{"formula": "Hf₂Ti₃Ge₄ (0 1 0)", "sg": "P2₁/c", "case": "3.4-Å-thick slab", "xc": "PBEsol", "work function φ [eV]": 4.01}